DFT results

Al2TeSe2 (space group I41md), Si on Al's site by r2SCAN+rVV10 with HSE06 band edges (remark: further charges may be stable) => luminescence band width at room temperature for capture of a hole by the defect with charge -1 0.54 eV
m-zirconia, complex formed by a substitutional F impurity at the O site and a substitutional N impurity at the O site by r²SCAN (remark: F_O–N_O(+6) may not be converged; F_O–N_O(+5) may not be converged) => ε(6+/5+) − Ev 0.10 eV
C15H12Br2N2O3 (space group Cc), Br vacancy, site 4a at 0.09 0.27 0.56 by r2SCAN+rVV10 with HSE06 band edges => ε(0/1-) − Ev 2.71 eV, Ec − ε(0/1-) 0.47 eV
lithium praseodymium oxide LiPrO2 (space group P21/c), substitutional C impurity at the O site, site multiplicity 4, Wyckoff letter e, coordinates 0.41 0.24 0.98 by r2SCAN with HSE06 band edges (remark: further charges may be stable) => N_unpaired (q = +4) 0.00, N_unpaired (q = +3) 1, N_unpaired (q = +2) 2, N_unpaired (q = 0) 2, N_unpaired (q = -1) 1, N_unpaired (q = -2) 0.00
olivine-type SnMg2S4, substitutional Cr impurity at the Sn site by r2SCAN with HSE06 band edges => ZPL (h⁺ capture at q = -1) 2.01 eV, reorganisation energy λ for hole capture by a centre of charge -1 0.58 eV, average phonon energy for hole capture in charge state -1 36 meV, lower bound on the HR factor for hole capture at charge -1 16.2, classical barrier for nonradiative hole capture in charge state -1 0.88 eV, emission maximum assuming radiative hole capture by a center of charge -1 1.43 eV
CrTeS (space group R-3m) by r2SCAN+rVV10 => exfoliation energy (E_exf) 22.2 meV Å⁻², per-atom exfoliation energy 77 meV atom⁻¹, monolayer density of states at the Fermi level 0.33 per eV per atom, ΔV_vac across the monolayer 1.07 eV, monolayer total magnetic moment 2.63 μB per formula unit
Zr2GeAsTe2 (space group P-4m2) by r2SCAN+rVV10 => minimum Ge–As interatomic distance 2.67 Å, minimum Zr–Ge interatomic distance 2.82 Å, minimum Zr–Te interatomic distance 2.99 Å
ZnCu2GeSe2S2 (space group Pmn21), substitutional N impurity at the S site, 2a position with (x, y, z) = (0, 0.34, 0.11) by r2SCAN with HSE06 band edges => N_unpaired (q = 0) 1, N_unpaired (q = -1) 0.00
low clinoenstatite magnesium metasilicate, native O interstitial by r2SCAN with HSE06 band edges (remark: further charges may be stable) => N_unpaired (q = 0) 0.00, N_unpaired (q = -1) 1, N_unpaired (q = -2) 0.00
Ca0.375Sr0.625V3O7 (space group Pnma), random-alloy phase by r2SCAN+U => ΔE_mix 2.6 meV atom⁻¹, ΔH_mix/[x(1 − x)] 0.120 eV per shared site, net spin magnetic moment per atom 0.00 Bohr magnetons per atom, density 3.77 g/cm³, relative volume of mixing ΔV_mix/V_Vegard -0.5 %
zircon-type hafnium silicate, La_i diffusion, 3+ charge state by HSE (remark: this method missed its lab check) => [0 0 1] migration barrier 1.93 eV
ordered Mg0.75Hg0.25Se (space group Pmn21), native Mg interstitial by r2SCAN+rVV10 with HSE06 band edges (remark: further charges may be stable) => N_unpaired (q = +2) 0.00, N_unpaired (q = +1) 1, N_unpaired (q = 0) 0.00
monoclinic HfO2 (space group P21/c), N on O's site next to interstitial Li by r²SCAN (remark: N_O–Li_i(+5) may not be converged) => pairing energy for (N_O-Li_i)••••• formed from N_O•••• + Li_i• (> 0 is attractive) -0.35 eV
AuAg3SeS (space group I213), substitutional Co impurity at the Ag site, 12b site (0.37, 0, 0.25), under growth conditions most favorable to the defect by r2SCAN with HSE06 band edges (remark: further charges may be stable) => E_form (EF at midgap) 1.09 eV
TiBi2 intermetallic (space group Fddd), isolated Sn solute atom by r²SCAN (remark: it replaces Bi) => enthalpy of solution at saturation 0.06 eV, ΔV -4.1 Å³ per solute atom
ordered Hf0.5Zr0.5O2 (space group Pc), complex formed by a substitutional Ga impurity at the Hf site and a vacancy on the O sublattice, ordered alloy by HSE => pairing energy for (Ga_Hf-V_O)•• formed from Ga_Hf× + V_O•• (> 0 is attractive) 0.78 eV, pairing energy for (Ga_Hf-V_O)• formed from Ga_Hf′ + V_O•• (> 0 is attractive) 1.13 eV, pairing energy for (Ga_Hf-V_O)′ formed from Ga_Hf′ + V_O× (> 0 is attractive) 1.27 eV, pairing energy for (Ga_Hf-V_O)′′ formed from Ga_Hf′ + V_O′ (> 0 is attractive) 1.27 eV, pairing energy for (Ga_Hf-V_O)′′′ formed from Ga_Hf′ + V_O′′ (> 0 is attractive) 1.38 eV
barium carbonate (BaCO3) (space group Pmmn), substitutional Cl impurity at the O site, site multiplicity 4, Wyckoff letter e, coordinates 0.25 0.55 0.63 by r2SCAN with HSE06 band edges (remark: further charges may be stable) => ZPL (h⁺ capture at q = 0) 3.53 eV, reorganisation energy λ for hole capture by a centre of charge 0 2.35 eV, average phonon energy for hole capture in charge state 0 72 meV, lower bound on the HR factor for hole capture at charge 0 32.6, classical barrier for nonradiative hole capture in charge state 0 0.15 eV, emission maximum assuming radiative hole capture by a center of charge 0 1.18 eV
α-alumina, complex formed by a substitutional N impurity at the O site and a substitutional Zn impurity at the Al site by HSE (remark: N_O–Zn_Al(+4) may not be converged) => total magnetic moment in charge state +4 0 Bohr magnetons
inverse spinel magnesium gallate (space group P4122), Mg-on-Ga antisite defect, Wyck. 4b, frac. coords. 0.5 0.24 0 by r2SCAN with HSE06 band edges => ZPL energy for electron capture by the 0 charge state 3.32 eV, relaxation energy E_rel (electron capture, initial charge 0) 1.14 eV, mean energy of the phonons coupled to electron capture by a center of charge 0 60 meV, lower bound on the HR factor for electron capture at charge 0 19.1, classical ΔEb for nonradiative electron capture at charge 0 1.04 eV, emission maximum assuming radiative electron capture by a center of charge 0 2.18 eV
TlMo6S8 (space group R-3), (10-11) surface, ending in half a plane of Tl over S by r²SCAN => specific surface energy 0.34 J/m2
chalcopyrite In0.5Al0.5As, As-on-In antisite defect by DD-RSH-CAM => ε(2+/1+) − Ev 0.49 eV, Ec − ε(2+/1+) 1.31 eV, ε(1+/0) − Ev 0.89 eV, Ec − ε(1+/0) 0.90 eV
C16H14CuIN2S3 (space group P-1), self-trapped hole (STH) by r2SCAN+rVV10 => self-trapping energy EST 0.16 eV, trap level above the valence band edge 0.33 eV, distortion energy E_dist 0.17 eV
ordered Mg0.5Zn0.5S(1 1 0) surface (space group Pmc21), terminated by MgZnS2 over MgZnS2 by r²SCAN => computed forbidden gap width at the crystal surface 3.15 eV
barium hexafluorogermanate (BaGeF6) (space group R-3m), substitutional Cr impurity at the Ge site by DD-RSH-CAM => ε(1-/3-) − Ev 11.30 eV, Ec − ε(1-/3-) 1.59 eV, ε(3-/4-) − Ev 11.85 eV, Ec − ε(3-/4-) 1.04 eV